Compound & Space group & System & Functional & Remark & Result \\
\hline
BaCuBi & P-6m2 & - & PET-MAD-S 1.6 (machine-learned potential) & - & Hill-averaged shear modulus G$_{H}$ 27.91 GPa; Young's modulus E in the Hill approximation 69.59 GPa; c$_{11}$ 91.48 GPa; c$_{12}$ 29.63 GPa; c$_{13}$ 24.37 GPa; c$_{33}$ 75.26 GPa \\
LaZrGe & P4/nmm & point defect Va$_{Zr}^{0}$, 24-atom supercell, elemental reference states & LDA & doubtful: it includes the strain energy of another functional's geometry & ΔE$_{f}$ 2.00 eV \\
Ta$_{2}$Ir$_{2}$AlSb & Fdd2 & - & r²SCAN & - & unit cell dimension a 8.633 Å; cell parameter along the b axis 8.633 Å; lattice parameter c 12.21 Å \\
MgAl2O4 & Cmcm & Se substituting for Al, 1 in 12 & HSE06 & - & computed widest gap in the density of states around E$_{F}$ 2.221 eV; computed energy gap between occupied and unoccupied states 2.221 eV; total spin magnetic moment of the cell 1 Bohr magnetons \\
CaY$_{8}$ & I4/mmm & (110) surface plane, t$_{film}$ = 7.5 Å & r²SCAN & - & workfunction 2.76 eV \\
Nb10SeO3 & Amm2 & - & r2SCAN+D3(BJ) & - & computed band gap 0.00 eV \\
Ti3Ir2NiInAl2 & Amm2 & (010) surface, 18.7 Å film & HSE12s & doubtful: it includes the strain energy of another functional's geometry & γ$_{surf}$ 2.97 J/m² \\
Sn$_{3}$Te & P4/mmm & - & LDA & - & near-Fermi-level density of states (DOS, window half-width ≈ 0.2 eV) 0.460 states/eV per atom \\
AuAgF$_{6}$ & R-3 & point defect Cd$_{Au}$, 1 of 4 replaced & PBEsol & - & index of refraction at 193 nm 1.025 \\
InGa3Al2As6 & P1 & Sn substituting for In, 1 in 4 & AM05 & doubtful: it includes the strain energy of another functional's geometry & substitutional energy 0.83 eV \\
Zr$_{8}$C$_{4}$N$_{3}$O & R-3m & point defect Va$_{Zr}^{0}$ (next to 3 C and 3 N), 32-atom supercell, elemental reference states & AM05 & doubtful: it includes the strain energy of another functional's geometry & ΔE$_{f}$ 6.42 eV \\
Ni$_{2}$AuCu & P4mm & (110) surface plane, t$_{film}$ = 5.7 Å & BEEF-vdW & - & net magnetic moment μ 0.28 μ_B/atom \\
HfTiTaFe & Fmmm & - & MACE-MPA-0 (machine-learned potential) & - & mixing enthalpy with respect to I4/mmm Ti$_{2}$TaFe and I4/mmm Hf$_{2}$TaFe 11.60 meV/atom \\
ordered Ta$_{0.5}$Nb$_{2.5}$W & I4/mmm & - & PBEsol & without LO-TO splitting & highest-frequency Γ mode without LO–TO splitting 239 cm-1 \\
Cs$_{2}$AcYS$_{4}$ & P2/m & point defect Br$_{S}$ (next to 2 Ac and 1 Y), 1 of 16 replaced & HSE06 & doubtful & total spin magnetic moment of the cell 0.000 Bohr magnetons; maximum site-projected spin moment 0.000 Bohr magnetons \\
MoMn2B4 & Immm & (100) surface, 6.0 Å film & r²SCAN & - & near-Fermi-level density of states (DOS, window half-width ≈ 0.2 eV) 0.322 states/eV per atom; spin polarisation near the Fermi level 6.49 %; maximum site-projected spin moment 3.039 Bohr magnetons \\